r2SCAN+rVV10 run on Ga2SnTe (space group I-42d, No. 122) finished: energy above hull = 41 meV/atom, cohesive energy = 3.18 eV/atom, density = 5.43 g/cm³, formation energy with spin-orbit coupling = -0.163 eV/atom
r2SCAN run on Y3Rh8Pd (space group R3m, No. 160) finished: mean Bader charge (Y) = 1.73 e, mean Bader charge (Rh) = -0.61 e, mean Bader charge (Pd) = -0.32 e